DFT results

Ag$_3$Mn$_3$VTe$_8$ (R$\bar{3}$m) was studied in LDA, where its DOS within ~0.4 eV of E$_F$ equals 0.686 states/eV per atom, its spin polarization near the Fermi level equals 7.31 % and its highest spin moment of any atom equals 3.359 μB.
Within rev-vdW-DF2, SrCu$_4$Ge$_3$ (P4/mmm) (cell parameters taken from SrAg$_4$Ge$_3$) is found to have a DOS within ~0.2 eV of E$_F$ of 0.467 states/eV per atom.
TaMoAuAl$_5$ (Pmm2) was studied in PBEsol, where its atomic volume equals 15.4 A^3/atom.
SrCu$_2$O$_3$ (Pmmn) (uniaxial strain ε = -1% along [001]) was studied in PBEsol, where its atomic volume equals 13.0 A^3/atom.
BeHg3STe3 (Pmm2) was studied in r2SCAN, where its atomic volume equals 29.2 A^3/atom.
Within PBEsol, Ga$_5$Al$_3$As$_8$ (R3m) (R3m site ordering, fraction of unlike pairs = 38%) is found to have a theoretical minimum direct band gap of 0.703 eV.
A sheet of TiS2 was studied in PBEsol (remark: doubtful), where its workfunction equals 5.73 eV.
Within LDA+U, H$_4$MnO$_2$Cl$_2$ (C2/m) (uniaxial strain ε = +1.5% along [001]) (remark: not the ground state) is found to have an electron effective mass m* of 0.43 m_0.
La3CuSnSe7 (P63) (+1% biaxial strain in the (0001) plane) was studied in PBEsol, where its atomic volume equals 25.7 A^3/atom.
Within BEEF-vdW, Ti$_3$Si$_4$C$_7$ (R3m) (at a pressure of 4.5 GPa) is found to have an absorption edge at α = 10 μm⁻¹ of 1.332 eV, a 589 nm reflectivity of 35.93 %, a real part of the complex refractive index at 589 nm of 3.803, an imaginary refractive index (589 nm) of 0.820, a real part of the complex refractive index at 193 nm of 2.587 and an imaginary refractive index (193 nm) of 1.883.
RbMg$_4$Bi$_3$ (P4/mmm) was studied in PBEsol+D3(BJ) (remark: doubtful: it includes the strain energy of another functional's geometry), where its ΔE$_f$ equals -0.33 eV/atom.
AgNbO3 (R-3) was studied in LDA, where its ΔE$_f$ equals -2.27 eV/atom.
Within PET-OMAD-S (machine-learned potential), SnSTe (F$\bar{4}$3m) is found to have a longitudinal sound velocity v$_l$ (polycrystalline) of 3.131 km/s, a transverse wave speed c$_T$ in a polycrystalline solid of 1.516 km/s and a θ$_D$^el of 168.1 K.
Mn$_2$Ni$_3$Au$_3$ (Pmmm) was studied in r2SCAN, where its DOS within ~0.2 eV of E$_F$ equals 0.514 states/eV per atom, its Hill shear modulus equals 65.49 GPa, its isotropic Young's modulus in the Voigt–Reuss–Hill (VRH) scheme equals 173.5 GPa, its highest spin moment of any atom equals 4.053 μB, its Poisson's ratio ν$_H$ in the Hill approximation equals 0.324 and its longitudinal sound velocity v$_l$ (polycrystalline) equals 4.399 km/s.
Within evGW@r²SCAN, CdZrSi$_2$O$_7$ (C2) is found to have a theoretical minimum direct band gap of 6.906 eV.
SmIr$_3$B (Pm$\bar{3}$m) (ε$_{biax}$ = +1.5% in the (001) plane) was studied in PET-OMat-S (machine-learned potential), where its atomic volume equals 15.8 A^3/atom.